Simulation summary

- elementary step Mo(N(CH3)2)4(ads) → Mo(N(CH3)2)3(ads) + N(CH3)2(ads) on an Mo(110) surface precovered by 11.4 Si per nm², supercell area of 1.75 nm²: harmonic transition-state theory on r2SCAN+rVV10//rev-vdW-DF2 (remark: the same calculation in rev-vdW-DF2 missed its lab check on clean surfaces' barriers; the surface itself rearranges; DFT didn't follow the whole path; may be too fast, as any rise to the separated fragments isn't counted) base-10 logarithm of the reactive sticking coefficient at 300 °C 0.0